{"compound": "Ti2Pt3Se10", "space_group": "P-3m1", "method": "PBE+D3(BJ)", "formation energy [eV per atom]": -0.7}